First-principles data

BeCd2Te3 [P3m1], -1.2% biaxial strain in the (0001) plane by GW (G0W0@r2SCAN) -> calculated electronic band gap 2.0 eV